beta-HgS (space group F-43m) / HSE06+SOC / carrier concentration n = p in the undoped material at 300 K 2.7e+15 cm⁻³ / carrier concentration n = p in the undoped material at 600 K 3e+17 cm⁻³ / carrier concentration n = p in the undoped material at 900 K 1.9e+18 cm⁻³
mercury zinc telluride (HgZnTe$_{2}$) (space group Pmn2$_{1}$) / HSE06+SOC / carrier concentration n = p in the undoped material at 600 K 5.2e+15 cm⁻³ / carrier concentration n = p in the undoped material at 900 K 1.2e+17 cm⁻³
Bi$_{4}$Ba$_{8}$OF$_{2}$ (space group I4/mmm) / HSE06+SOC / carrier concentration n = p in the undoped material at 300 K 5.8e+15 cm⁻³ / carrier concentration n = p in the undoped material at 600 K 6.3e+17 cm⁻³ / carrier concentration n = p in the undoped material at 900 K 4e+18 cm⁻³
SiAs4Se8 (space group F-43m) / HSE06+SOC / carrier concentration n = p in the undoped material at 600 K 5.4e+15 cm⁻³ / carrier concentration n = p in the undoped material at 900 K 2.6e+17 cm⁻³
C4H6ClCuN10 (space group P2/c) / HSE06+SOC (remark: The electrons are so heavy that they may hop rather than move in bands, which the calculation assumes) / carrier concentration n = p in the undoped material at 900 K 3.9e+17 cm⁻³
calcium silver silicide (Ca$_{2}$AgSi$_{3}$) (space group Fmmm) / r2SCAN+SOC (remark: The undoped crystal's own electrons and holes change the coefficient by 10 μV/K or more up to 10²¹ per cm³ at 300 K, up to 10²¹ at 600 K and up to 10²¹ at 900 K, and the second set's often at heavier doping and lower temperature too. Those values, of which some even have their sign reversed, hang on the overlap, and on giving electrons and holes the same relaxation time. r2SCAN can close a real gap. HSE06 gives these bands no gap) / carrier concentration n = p in the undoped material at 300 K 7.8e+20 cm⁻³ / carrier concentration n = p in the undoped material at 600 K 8.1e+20 cm⁻³ / carrier concentration n = p in the undoped material at 900 K 8.7e+20 cm⁻³
copper tantalum sulfide (CuTaS$_{3}$) (space group Pnma) / r2SCAN+SOC (remark: The undoped crystal's own electrons and holes change the coefficient by 10 μV/K or more up to 10¹⁹ per cm³ at 600 K and up to 10²⁰ at 900 K, and the second set's often at heavier doping and lower temperature too. Those values, of which some even have their sign reversed, hang on the gap, and on giving electrons and holes the same relaxation time. r2SCAN usually makes a gap too narrow. HSE06 gives these bands a gap of 1.15 eV) / carrier concentration n = p in the undoped material at 300 K 9.7e+14 cm⁻³ / carrier concentration n = p in the undoped material at 600 K 1e+18 cm⁻³ / carrier concentration n = p in the undoped material at 900 K 1.3e+19 cm⁻³
Cs-Ga compound CsGa$_{3}$ (space group I-4m2) / HSE06+SOC / carrier concentration n = p in the undoped material at 300 K 4.9e+15 cm⁻³ / carrier concentration n = p in the undoped material at 600 K 1.2e+18 cm⁻³ / carrier concentration n = p in the undoped material at 900 K 1e+19 cm⁻³